DFT results

BLYP gives the (1 1 0) surface plane of tetragonal ScZrZn$_2$ (P4/mmm, #123) (4.6 Å film) a workfunction of 2.71 eV.
r2SCAN gives a (001) slab of Cr$_3$Co (about 8 Å thick ({110} on the underlying cubic axes), with Ni for the outermost Co) (remark: doubtful) a workfunction of 4.68 eV.